Calculated properties

6-atom Pd cluster on β-Si3N4(10-10) with 4.5 NH2 and 4.5 NH per nm², lowest form found, unreacted with the surface / HSE06+D3(BJ)//r2SCAN+rVV10 (remark: the same calculation in r2SCAN+rVV10 missed its lab check; an atom lies within the surface) / binding energy per atom against free atoms (positive if bound): 2.29 eV / energy to split into adsorbed clusters of 4 and 2 atoms: 1.61 eV
cluster of 2 manganese atoms on a bare (10-10)-oriented wurtzite ZnO substrate, lowest form found, unreacted with the surface / PBEsol (remark: the same calculation in r2SCAN+rVV10 missed its lab check) / binding energy per atom against free atoms (positive if bound): 2.87 eV
6-atom Sn cluster on H-terminated Ru(0001), H in fcc sites at full monolayer coverage, lowest form found, unreacted with the surface / r2SCAN+rVV10 (remark: this method missed its lab check; a larger cell may hold a lower, longer shape; rests on an intact structure that is metastable against reacting with the surface) / binding energy per atom against free atoms (positive if bound): 3.45 eV / energy to split into adsorbed clusters of 4 and 2 atoms: -1.19 eV / energy to split into adsorbed clusters of 3 and 3 atoms: -1.08 eV
Bi_4 cluster on a 1T-SnS2 monolayer, lowest form found, unreacted with the surface / r2SCAN+rVV10 (remark: this method missed its lab check) / binding energy per atom against free atoms (positive if bound): 2.11 eV / energy to split into adsorbed clusters of 2 and 2 atoms: 3.19 eV
Nb_5 supported on hydroxylated α-Al2O3 (0001) with 15.3 bridging OH/nm², lowest form found, unreacted with the surface / rev-vdW-DF2 (remark: the same calculation in r2SCAN+rVV10 missed its lab check; rests on an intact structure that is metastable against reacting with the surface; the program warned about an electronic state) / binding energy per atom against free atoms (positive if bound): 4.73 eV
Bi2 supported on 4H-SiC(0001) with one H bonded to every surface Si atom, lowest form found, unreacted with the surface / rev-vdW-DF2 (remark: the same calculation in r2SCAN+rVV10 missed its lab check) / binding energy per atom against free atoms (positive if bound): 1.60 eV
a 4-atom Sn cluster on monolayer 1T-HfS2, lowest form found, unreacted with the surface / PBEsol (remark: the same calculation in r2SCAN+rVV10 missed its lab check; the program warned about an electronic state) / binding energy per atom against free atoms (positive if bound): 2.91 eV
a 4-atom Bi cluster on a free monolayer of MoS2, with one top S in 16 missing, lowest form found, unreacted with the surface / HSE06+D3(BJ)//r2SCAN+rVV10 (remark: the same calculation in r2SCAN+rVV10 missed its lab check) / binding energy per atom against free atoms (positive if bound): 2.74 eV